Computed values

With GAM, we obtain for a HfPo(001) slab in Fm-3m, #225 (thickness t = 8.9 Å) a workfunction of 3.45 eV.

Calculations on the (11-20) surface of HfZrN2 in P-6m2 (4.7 Å film) with PBEsol yield a workfunction of 3.75 eV.